Hf3S5Te [P3m1]; revTPSS; density of states within about 0.2 eV of the Fermi level 0.211 states/eV per atom